Simulation summary

When a C atom (in C4H10O3P; bonded to 3 H and C) of reacted BuPO3H2 (split into C4H10O3P (on Si) and H (on O)) on dried non-crystalline SiO2 with strained, surface-exposed Si and free OH at an areal density of 1.4 nm⁻² (surface coverage 0.69 nm⁻²) is calculated with PBEsol ΔSCF on r2SCAN+rVV10 geometries (remark: its lab check passed, but had no case like this; one small patch, and a learned potential made the glass; the surface is metastable, as it has a lower form; other products may be lower), the core-level C 1s binding energy (from the vacuum level of the adsorbate-free surface, calibrated to one measured line) is 290.40 eV.